formula; space group; method; incompressibility [GPa]
GaHf4Mo; #124; SevenNet-0 (machine-learned potential); 108